At the GGA-PBEsol level, the band of the bend of OH bonded to Si (the highest in wavenumber of 3 such; one mode per cell) at the reacting site after the step O-H* + Si(nPr)(OMe)3 → O-Si(OMe)3* + C3H8 on low-cristobalite SiO$_2$(101) (single-silanol coverage: 4.9 nm⁻²) (1.6 nm² cell) (remark: such values missed their lab check in r2SCAN+rVV10; the product may have lower forms) shows a ν̃_harm of 1052 cm⁻¹.